Simulation summary

Formula  Symmetry  Functional  Absorption of a small sphere in water (400 to 700 nm) [μm²/μm³]  Absorption of a small sphere in water (700 to 1350 nm) [μm²/μm³]
cubic PtGaGe  F-43m, No. 216  r2SCAN  18  5.6
LiThPdGe2  I-4m2  r2SCAN  13  5.7
TaNbMoCr  F-43m  r2SCAN  10  4.7
orthorhombic Fe3B  Cmcm, No. 63  r2SCAN  14  5.3
orthorhombic BaAg2In10  Fmmm, No. 69  r2SCAN  8.2  2.2
tetragonal RhPtZnAl  P4mm, No. 99  r2SCAN  21  6.3
orthorhombic Zr3InN  Cmcm, No. 63  r2SCAN  15  5.5
orthorhombic Sc5Ni2  Ibam, No. 72  r2SCAN  15  5.0
orthorhombic LaYNiPt  Amm2, No. 38  r2SCAN  18  6.7
tetragonal In2Se  I4_1/amd, No. 141  r2SCAN+rVV10  9.7  3.7
CaGa4Al  P6/mmm  r2SCAN  7.0  2.5
tetragonal Pt8Te  I4/mmm, No. 139  r2SCAN  11  2.4
monoclinic PtTe5  P2/m, No. 10  r2SCAN+rVV10  12  2.1
cubic Ba4Bi3FeO12  Im-3m, No. 229  r2SCAN+U  12  8.0
orthorhombic Sn4BiSb  Pmmm, No. 47  r2SCAN+rVV10  5.2  1.4
monoclinic SrZn3Ge2  C2/m, No. 12  r2SCAN  9.5  4.0